DFT results

Within HSE06 hybrid DFT, a Hf–O defect pair (Hf_La–O_i) in A-lanthanum(III) oxide (charge +2, spin 1/2, about C1 symmetry, nucleus: La with 7 O at 2.35 to 2.75 Å, 2.75 Å from the atom with the most spin) (remark: the isotropic part lacks core polarization) is found to have an isotropic hyperfine constant a_iso of ¹³⁹La of -24.3 MHz and a b(¹³⁹La) (A∥ = a_iso + 2b) of -1.42 MHz.